[HSE] orthorhombic Li2CdIrF8 (space group #65): calculated min. direct gap = 2.15 eV
[HSE] trigonal La6FeSn2S14 (space group #143): calculated min. direct gap = 2.83 eV, calculated electronic band gap Eg with SOC included = 2.63 eV
[r2SCAN+rVV10] orthorhombic Ag2CdI2Br2 (space group #31): calculated min. direct gap = 2.04 eV, calculated electronic band gap Eg with SOC included = 1.91 eV
[r²SCAN] Na4PaF10 (space group P4/m): calculated min. direct gap = 2.00 eV, calculated electronic band gap Eg with SOC included = 1.98 eV
[GW (G₀W₀@r2SCAN)] monoclinic BiMoO4F (space group #12): calculated min. direct gap = 5.66 eV, spectral weight of the quasiparticle peak at the VBM = 0.77, Z factor at the conduction band edge = 0.79, calculated electronic band gap Eg with SOC included = 5.30 eV, calculated lowest direct energy gap with spin–orbit effects = 5.42 eV
[HSE] MgAs2O4 (space group P42/mbc): calculated min. direct gap = 4.16 eV, calculated electronic band gap Eg with SOC included = 4.15 eV
[HSE] cubic Ca6ThTe8 (space group #225): calculated min. direct gap = 2.12 eV, calculated electronic band gap Eg with SOC included = 1.80 eV, calculated lowest direct energy gap with spin–orbit effects = 1.80 eV
[r²SCAN] orthorhombic Sr3O2(PO4) (space group #36): calculated min. direct gap = 1.52 eV